Computed values

formula  system  theory  remark  reaction energy with each species adsorbed separately [eV]
SiH3OC(CF3)(CHC(CF3)(O))_ad → hfac_ad + SiH3_ad at the iridium (111) surface  hfac: hexafluoroacetylacetonate  optB88-vdW//rev-vdW-DF2  not checked against measurements  -1.71